Relaxed structures from a DFT study of the reaction O-SnMe3* + H2O → O-SnMe2(OH)* + CH4 (co-reactant's ligand exchange; following O-H* + SnMe4 → O-SnMe3* + CH4; the grafted Sn is bonded to one O of the surface) on hydroxylated wurtzite ZnO(0001), with 5.6 bridging OH per nm²

They can include metastable forms and reference structures, such as a clean host or a free molecule. Learned potentials proposed many of the starting structures, and made any amorphous part.

A slab (C2H18O55SnZn48), relaxed in r2SCAN+rVV10 with the first 54 atoms held:
124
Lattice="11.174 0 0 -5.587 9.677 0 0 0 27.5" pbc="T T F"
H 0.863 1.576 6
H 6.45 1.576 6
H 0.863 4.802 6
H 6.45 4.802 6
H 0.863 8.027 6
H 6.45 8.027 6
O 0.86 1.577 6.964
O 6.447 1.577 6.964
O 3.672 3.197 6.997
O 9.259 3.197 6.997
O 0.86 4.803 6.964
O 6.447 4.803 6.964
O -1.915 6.423 6.997
O 3.672 6.423 6.997
O 0.86 8.028 6.964
O 6.447 8.029 6.964
O -1.915 9.648 6.997
O 3.672 9.648 6.997
Zn 4.475 1.585 7.592
Zn 10.062 1.585 7.592
Zn 1.898 3.19 7.626
Zn 7.486 3.19 7.626
Zn -1.112 4.81 7.592
Zn 4.475 4.81 7.592
Zn -3.688 6.416 7.626
Zn 1.898 6.416 7.626
Zn -1.112 8.036 7.592
Zn 4.475 8.036 7.592
Zn -3.688 9.642 7.626
Zn 1.898 9.642 7.626
O 4.606 1.587 9.586
O 10.193 1.587 9.586
O 1.752 3.179 9.559
O 7.339 3.179 9.559
O -0.981 4.812 9.586
O 4.606 4.812 9.586
O 1.752 6.405 9.559
O 7.339 6.405 9.559
O -0.981 8.038 9.586
O 4.606 8.038 9.586
O -3.836 9.63 9.559
O 1.752 9.63 9.559
Zn 3.638 3.2 10.166
Zn 9.225 3.2 10.166
Zn -1.949 6.425 10.166
Zn 3.638 6.425 10.166
Zn -1.949 9.651 10.166
Zn 3.638 9.651 10.166
Zn 0.864 1.565 10.272
Zn 6.451 1.565 10.272
Zn 0.864 4.791 10.272
Zn 6.451 4.79 10.272
Zn 0.864 8.016 10.272
Zn 6.451 8.016 10.272
O 3.591 0.019 12.123
O 3.618 3.161 12.13
O 9.176 3.224 12.139
O -1.976 6.441 12.123
O 3.602 6.378 12.146
O 3.591 9.633 12.134
O 0.83 1.576 12.202
O 6.494 1.576 12.242
O 0.872 4.784 12.232
O 6.466 4.83 12.243
O 0.903 7.995 12.227
O 6.449 8.024 12.211
Zn -1.025 8.074 12.646
Zn 10.109 1.589 12.716
Zn -1.036 4.828 12.73
Zn 4.556 4.763 12.746
Zn 4.545 8.016 12.704
Zn 4.594 1.584 12.794
Zn 1.799 3.148 12.882
Zn 7.369 3.21 12.945
Zn 1.796 6.377 12.934
Zn 7.398 6.453 12.921
Zn 1.785 9.619 12.941
Zn -3.828 9.651 12.877
O 10.013 1.608 14.648
O 4.497 7.966 14.637
O -1.018 8.188 14.556
O 4.676 1.573 14.737
O 4.546 4.666 14.696
O -1.05 4.919 14.679
O 1.782 3.083 14.841
O -3.885 9.669 14.83
O -3.711 6.549 14.917
O 1.794 9.522 14.942
O 7.378 3.322 14.951
O 1.807 6.287 14.976
Zn 3.599 0.032 15.276
Zn 3.743 6.324 15.34
Zn -1.887 3.267 15.375
Zn 0.749 4.655 15.419
Zn 6.37 4.956 15.4
Zn -1.792 6.583 15.365
Zn 0.738 7.929 15.439
Zn 3.699 9.614 15.356
Zn 0.635 1.554 15.533
Zn 3.658 3.094 15.484
Zn 6.268 8.081 15.54
Zn 6.459 1.565 15.583
O -0.244 3.268 16.666
O 5.374 6.308 16.671
O 5.294 9.623 16.672
O -0.439 7.06 16.857
O 3.621 0.05 17.273
O 6.754 1.498 17.434
O 3.838 2.633 17.357
H 3.776 1.037 17.472
H -0.352 3.334 17.619
H 5.294 6.154 17.617
H 5.181 9.635 17.626
H 6.044 2.022 17.827
H 3.191 3.051 17.931
H -3.515 6.973 18.102
Sn -1.141 8.204 18.302
C -2.903 7.192 18.981
H 0.965 9.644 18.991
H -2.651 6.257 19.48
C 0.409 8.907 19.578
H -3.472 7.827 19.659
H 1.04 8.068 19.868
H -0.014 9.371 20.468
